| Formula | Space group | Case | Functional | Calculated band-gap energy [eV] |
|---|---|---|---|---|
| PdNi3PtZr | Cm | ordered, space group Cm, 42% unlike pairs | HSE06 | 0.00 |